First-principles data

Calculations on monoclinic C10H20CuN2O6 [No. 14] with r2SCAN+rVV10 yield a formation energy per atom of -0.46 eV per atom.